Calculated properties

Within vdW-DF3-opt1, TlSiS3 (P-31m) (+0.5% biaxial strain in the (0001) plane) is found to have a lowest optical-branch frequency at the BZ center (negative for an imaginary mode) of 24.75 cm⁻¹.

Rb2PdHg2Cl8 (C2/m, No. 12) (sheared by +1.5% between the [010] and [001] axes) was studied in PBEsol, where its lowest optical-branch frequency at the BZ center (negative for an imaginary mode) equals 12.03 cm⁻¹, its average ε∞ equals 3.484 and its long-wavelength index of refraction (isotropic average) equals 1.867.

Within PBEsol, BaTaN2 (R-3m, No. 166) is found to have a lowest optical-branch frequency at the BZ center (negative for an imaginary mode) of 70.69 cm⁻¹.

Sc2AlIn (Fm-3m, No. 225) (constrained to the Sc2ZnIn lattice) was studied in BEEF-vdW, where its lowest optical-branch frequency at the BZ center (negative for an imaginary mode) equals 170.6 cm⁻¹.

InAl3P3Sb (P3m1, No. 156) was studied in PBEsol, where its lowest optical-branch frequency at the BZ center (negative for an imaginary mode) equals 45.61 cm⁻¹.

Ba2CuNiGe6 (Amm2, No. 38) (pressurized to 2 GPa) was studied in PBEsol, where its lowest optical-branch frequency at the BZ center (negative for an imaginary mode) equals 82.71 cm⁻¹.

Within PET-MAD-S 1.6 (machine-learned potential), NbIrP (P-62m, No. 189) is found to have a lowest optical-branch frequency at the BZ center (negative for an imaginary mode) of 108.7 cm⁻¹.

NbPt2 (Immm, No. 71) (sheared by +3% between the [100] and [001] axes) was studied in r2SCAN, where its lowest optical-branch frequency at the BZ center (negative for an imaginary mode) equals 104.0 cm⁻¹.

Ta2S5 (C2/m) was studied in PBEsol, where its lowest optical-branch frequency at the BZ center (negative for an imaginary mode) equals -88.51 cm⁻¹.

Within PBEsol, HfPdAgZn (F-43m) is found to have a lowest optical-branch frequency at the BZ center (negative for an imaginary mode) of 103.3 cm⁻¹.

In5As4Sb (I-4, No. 82) was studied in PET-OMat-S (machine-learned potential), where its lowest optical-branch frequency at the BZ center (negative for an imaginary mode) equals 53.12 cm⁻¹, its κl,avg (300 K) equals 11.37 W/m-K, its in-plane (⊥ c) lattice thermal conductivity at 300 K equals 11.54 W/m-K, its c-axis lattice thermal conductivity at 300 K equals 11.02 W/m-K and its average lattice thermal conductivity of the isotopically pure crystal at 300 K equals 11.39 W/m-K.

KZrF5 (Immm, No. 71) was studied in LDA, where its lowest optical-branch frequency at the BZ center (negative for an imaginary mode) equals -48.48 cm⁻¹.

Within EAM (force field), WMoPt4 (P4/mmm, No. 123) (+0.8% strain applied along the [001] axis) is found to have a lowest optical-branch frequency at the BZ center (negative for an imaginary mode) of 46.36 cm⁻¹.

Within PBEsol, CsRbAuBi (Ama2) (on the lattice of CsKAuBi) is found to have a lowest optical-branch frequency at the BZ center (negative for an imaginary mode) of 25.00 cm⁻¹.

Mo5PtAl2 (P-4m2) was studied in PBEsol, where its lowest optical-branch frequency at the BZ center (negative for an imaginary mode) equals 80.81 cm⁻¹, its basal-plane resistivity due to electron-phonon scattering at 300 K equals 77.95 μΩ-cm, its c-axis resistivity due to electron-phonon scattering at 300 K equals 86.82 μΩ-cm, its dimensionless electron–phonon coupling λel-ph equals 1.029 and its average distance an electron travels between collisions at 300 K equals 2.061 nm.

Within PBEsol, ZrPtPdZn (F-43m) is found to have a lowest optical-branch frequency at the BZ center (negative for an imaginary mode) of 89.12 cm⁻¹.

Within PET-OMAD-S (machine-learned potential), CdZn3S3Te (Cm, No. 8) (-1.5% strain applied along the [100] axis) is found to have a lowest optical-branch frequency at the BZ center (negative for an imaginary mode) of 21.03 cm⁻¹.

Within PBEsol, HfZr3C4 (I4/mmm, No. 139) is found to have a lowest optical-branch frequency at the BZ center (negative for an imaginary mode) of 181.0 cm⁻¹.

Ga2NSb (Pmc21, No. 26) (pressurized to 2 GPa) was studied in r2SCAN, where its lowest optical-branch frequency at the BZ center (negative for an imaginary mode) equals 38.76 cm⁻¹.

Ba4Au4BiSb3 (P-43m, No. 215) was studied in r2SCAN, where its lowest optical-branch frequency at the BZ center (negative for an imaginary mode) equals -35.53 cm⁻¹.

Within r2SCAN, FePb2 (I4/mcm, No. 140) is found to have a lowest optical-branch frequency at the BZ center (negative for an imaginary mode) of -31.96 cm⁻¹.

Within PBEsol, Heusler HfPd2In is found to have a lowest optical-branch frequency at the BZ center (negative for an imaginary mode) of 91.60 cm⁻¹.

Within r2SCAN+D3(BJ), YHgO6I (P312) (on the lattice of AcHgO6I) is found to have a lowest optical-branch frequency at the BZ center (negative for an imaginary mode) of 37.35 cm⁻¹, an average ε∞ of 4.101 and a long-wavelength index of refraction (isotropic average) of 2.025.

Within PET-MAD-S 1.6 (machine-learned potential), WPdPt (Cmcm, No. 63) (biaxially strained by +2.4% in the (100) plane) is found to have a lowest optical-branch frequency at the BZ center (negative for an imaginary mode) of 68.82 cm⁻¹.